Computed values

Within optB88-vdW//r2SCAN+rVV10, the reaction [C7H8N]* + Ru(tmm)(CO)3 → [C7H8N]Ru(tmm)(CO)2* + CO (Ru(tmm)(CO)3 = tricarbonyl(trimethylenemethane)ruthenium) at a full inhibitor layer of p-toluidine (bound by toluidine → C7H8N* + ½ H2; 5.6 per nm²), less one molecule per cell, on clean TiN(100) surface (1.78 nm² cell) (remark: not checked against measurements; from a constrained structure, not a true saddle) is found to have an energy of the transition state with respect to the separated reactants of 8.70 eV.

The reaction Ru(tmm)(CO)3 → Ru(tmm)(CO)2* + CO* (Ru(tmm)(CO)3 = tricarbonyl(trimethylenemethane)ruthenium) at a full inhibitor layer of methanesulfonic acid (bound by MeSO3H → CH3SO3* + ½ H2; 5.4 per nm²), less one molecule per cell, on bare Cu(111) slab (1.48 nm² cell, gas at 10 Pa) was studied in transition-state theory on optB88-vdW//r2SCAN+rVV10 (remark: not checked against measurements; from a constrained structure, not a true saddle; the inhibitors move aside, over an unknown barrier; the product can fall back, so it assumes a further step that takes 1 s; the reference layer relaxed to a lower form; with estimated vibrations), where its log₁₀ of the net reaction rate per surface site (s⁻¹) at 150 °C, side reactions ignored equals -19.5.

Within r2SCAN+rVV10, the reaction O-H* + Mo(MeCp)(CO)2(NO) → O-Mo(CO)2(NO)* + MeCpH (Mo(MeCp)(CO)2(NO) = dicarbonyl(methylcyclopentadienyl)(nitrosyl)molybdenum) on OH-terminated a-WO<sub>3</sub> (4.1 OH/nm²) as a model for tungsten native oxide (1.46 nm² cell) (remark: one patch of a glass that a learned potential made) is found to have a zero-point vibrational energy (ZPVE) correction to the transition-state energy vs separated reactants of -0.12 eV.

The reaction Ru(dmbd)(CO)3 → Ru(dmbd)(CO)2* + CO* (Ru(dmbd)(CO)3 = tricarbonyl(2,3-dimethylbutadiene)ruthenium) on bare NiSi(010), in the setting Pnma, whose b is the shortest axis (1.13 nm² cell) was studied in RPBE//r2SCAN+rVV10 (remark: r2SCAN+rVV10 missed its lab check on barriers; the slab has a lower form), where its energy of the transition state with respect to the separated reactants equals 0.58 eV.